Simulation summary

Formula, Symmetry, System, Theory, Remark, Result
LaAlGe2, "Cmcm, no. 63", "(001) surface plane, 9.4 Å film", HSE06, doubtful, density of states N(E) averaged over approximately EF ± 0.2 eV 0.213 states/eV per atom
Zn2SnGeAs4, "I-4, no. 82", -, HSE06, -, enthalpy of formation -0.3 eV atom⁻¹
Sr7CaNi2S12, "R32, no. 155", -, HSE06, -, theoretical energy gap 1.1 eV
ZrNi4Ag, "F-43m, no. 216", "v_Zr⁰ defect, 24-atom cell", HSE12, -, density of states N(E) averaged over approximately EF ± 0.4 eV 0.329 states/eV per atom; spin polarisation near the Fermi level -40.55 %; net spin magnetisation per cell 6.33 Bohr magnetons; highest spin magnetic moment among all atomic sites 0.606 Bohr magnetons
Mg2AgAlTe4, I-42m, "Sb substituting for Te, 1 in 20", r²SCAN, -, net spin magnetisation per cell 1 Bohr magnetons; highest spin magnetic moment among all atomic sites 0.262 Bohr magnetons
CaAg2SiSe4, I222, "(100) surface, 7.0 Å film", MS-PBEl, -, E_vac − E_VBM 5.4 eV
Ti8CoIr7Rh8, "P2, no. 3", -, r²SCAN, -, volume per atom 14 A^3/atom
Cu2AgAuGa4O8, "C2/m, no. 12", -, PBEsol, doubtful, low-frequency dielectric constant 12
RuCu, -, "slab cut parallel to the (11-20) plane, about 8 Å thick", r²SCAN, -, density of states N(E) averaged over approximately EF ± 0.2 eV 1.218 states/eV per atom
InGaAl3As5, "Cm, no. 8", "(010) surface plane, 6.1 Å film", HSE06, -, E_vac − E_VBM 5.7 eV
Zn8CS7, "P3m1, no. 156", middle pair, r²SCAN+rVV10, doubtful: it includes the strain energy of another functional's geometry, pair binding energy (negative = bound) 0.159 eV
Ti2TaC2N, "P-3m1, no. 164", "(10-10) surface plane, 5.3 Å film", PBEsol, -, E_surf 3.8 J/m^2
MgAl2Se4, "I-4, no. 82", "Al_i⁰ defect, 35-atom cell", DD-r²SCANH, -, theoretical energy separation between the highest filled and lowest empty states 1.309 eV; net spin magnetisation per cell 1 Bohr magnetons; highest spin magnetic moment among all atomic sites 0.193 Bohr magnetons
CsRb2In9, "I-4m2, no. 119", -, r²SCAN, -, enthalpy of formation -0.3 eV atom⁻¹
SrCuSF, "P4/nmm, no. 129", "(100) surface plane, 5.8 Å film", r²SCAN+D4, -, E_surf 0.9 J/m^2
BaMg2Au2, I4/mmm, -, PBEsol, -, density of states N(E) averaged over approximately EF ± 0.4 eV 0.510 states/eV per atom